First-principles data

We ran harmonic transition-state theory on RPBE//rev-vdW-DF2 on Al(CH3)2Cl* → Al(CH3)Cl* + CH3* on Al-terminated θ-CuAl2(001) with 8.2 preadsorbed Cl atoms per nm² (periodic surface cell of 1.46 square nanometres) (remark: the surface itself rearranges; the layer rearranges into a higher form than its reference, and a lower one may exist; only an estimate, as no saddle converged; may be too fast, as any rise to the separated fragments isn't counted) and found that its log10 of the reaction probability per collision from the gas (300 °C, if the layer doesn't block it) is -38.9.
When the reaction MoH2Cp2* → MoH2(cyclo[CCHCHCHCH])(Cp)* + H* on Mo(321) precovered with 10.8 H per nm² (1.67 nm² cell) is calculated with harmonic transition-state theory on optB88-vdW//rev-vdW-DF2 (remark: the same calculation in rev-vdW-DF2 missed its lab check on clean surfaces' barriers; may be too fast, as any rise to the separated fragments isn't counted), the log10 of the reaction probability per collision from the gas (300 °C, if the layer doesn't block it) is 0.0.
We ran harmonic transition-state theory on optB88-vdW//rev-vdW-DF2 on CH3OH* → CH3O* + H* on Ru(10-15) precovered with 8.9 CO/nm² (periodic surface cell of 1.35 square nanometres) (remark: the same calculation in rev-vdW-DF2 missed its lab check on clean surfaces' barriers; the layer rearranges into a higher form than its reference, and a lower one may exist; the search may have missed a lower arrangement of the layer; any barrier to entering the layer is left out) and found that its log10 of the reaction probability per collision from the gas (300 °C, if the layer doesn't block it) is -0.4.
When the reaction Ni(Me-amd)2* → Ni(CH3NC(CH3)NCH2)(Me-amd)* + H* on Ni/Si-terminated NiSi(111) precovered with 2.6 N(CH3)2 per nm² (1.54 nm² cell, Me-amd: N,N'-dimethylacetamidinate) is calculated with harmonic transition-state theory on r²SCAN+rVV10//rev-vdW-DF2 (remark: the same calculation in rev-vdW-DF2 missed its lab check on clean surfaces' barriers; the surface itself rearranges; the layer rearranges into a higher form than its reference, and a lower one may exist; only an estimate, as no saddle converged; may be too fast, as any rise to the separated fragments isn't counted), the log10 of the reaction probability per collision from the gas (300 °C, if the layer doesn't block it) is 0.0.
We ran harmonic transition-state theory on optB88-vdW//rev-vdW-DF2 on the reaction HCl* → Cl* + H* on Si-terminated IrSi(011) (axes b < a < c) precovered with 8.9 Cl per nm² (periodic surface cell of 1.57 square nanometres) (remark: the same calculation in rev-vdW-DF2 missed its lab check on clean surfaces' barriers; any barrier to entering the layer is left out) and found that its log10 of the reaction probability per collision from the gas (300 °C, if the layer doesn't block it) is -3.2.
When CH3CH2OH* → CH3CHOH* + H* on Rh(111) precovered with 1.3 hfac nm⁻² (1.57 nm² cell, hfac: hexafluoroacetylacetonate) is calculated with harmonic transition-state theory on rev-vdW-DF2 (remark: this method missed its lab check on clean surfaces' barriers; any barrier to entering the layer is left out), the log10 of the reaction probability per collision from the gas (300 °C, if the layer doesn't block it) is -0.3.
We ran harmonic transition-state theory on r²SCAN+rVV10//rev-vdW-DF2 on the reaction AlH(CH3)2* → AlH(CH3)* + CH3* on Al/Ni-terminated NiAl(110) precovered with 3.0 (EtCp) per nm² (periodic surface cell of 1.64 square nanometres) (remark: the same calculation in rev-vdW-DF2 missed its lab check on clean surfaces' barriers; the saddle has no imaginary mode on a rigid slab; any barrier to entering the layer is left out) and found that its log10 of the reaction probability per collision from the gas (300 °C, if the layer doesn't block it) is 0.0.
When the reaction MoO2Cl2* → MoOCl2* + O* on Si-terminated tetragonal MoSi2(112) precovered with 4.8 Cl per nm² (1.24 nm² cell) is calculated with harmonic transition-state theory on r²SCAN+rVV10//rev-vdW-DF2 (remark: the same calculation in rev-vdW-DF2 missed its lab check on clean surfaces' barriers; the saddle has no imaginary mode on a rigid slab; the surface itself rearranges; the layer rearranges into a higher form than its reference, and a lower one may exist; may be too fast, as any rise to the separated fragments isn't counted), the log10 of the reaction probability per collision from the gas (300 °C, if the layer doesn't block it) is 0.0.
When the reaction Ir(C2H4)2(acac)* → Ir(C2H4)(acac)* + C2H4* on Ir(111) precovered with 5.6 CO per nm² (1.61 nm² cell, acac: acetylacetonate) is calculated with harmonic transition-state theory on RPBE//rev-vdW-DF2 (remark: may be too fast, as any rise to the separated fragments isn't counted), the log10 of the reaction probability per collision from the gas (300 °C, if the layer doesn't block it) is -32.9.
We ran harmonic transition-state theory on RPBE//rev-vdW-DF2 on HCl_ad → Cl_ad + H_ad on WSi2(112) (tetragonal, Si termination, preadsorbed N at 7.2 nm⁻²) (periodic surface cell of 1.24 square nanometres) (remark: the saddle has no imaginary mode on a rigid slab; the surface itself rearranges; any barrier to entering the layer is left out) and found that its log10 of the reaction probability per collision from the gas (300 °C, if the layer doesn't block it) is -4.7.
We ran harmonic transition-state theory on RPBE//rev-vdW-DF2 on the reaction Co(acac)3* → Co(acac)2* + acac* on Si-terminated CoSi2(111) precovered with 4.0 Si per nm² (1.49 nm² cell, acac: acetylacetonate) (remark: DFT didn't follow the whole path) and found that its log10 of the reaction probability per collision from the gas (300 °C) is -12.2.
When H2* → 2 H* on Co/Si-terminated CoSi(100) with 8.5 Cl atoms per nm² preadsorbed (periodic surface cell of 1.17 square nanometres) is calculated with harmonic transition-state theory on optB88-vdW//rev-vdW-DF2 (remark: the same calculation in rev-vdW-DF2 missed its lab check on clean surfaces' barriers; the surface itself rearranges; any barrier to entering the layer is left out), the log10 of the reaction probability per collision from the gas (300 °C, if the layer doesn't block it) is -4.7.